Within r²SCAN, the TiNbN2(11-20) surface in #187 (7.3 Å film) is found to have a density of states within about 0.2 eV of the Fermi level of 0.457 states/eV per atom.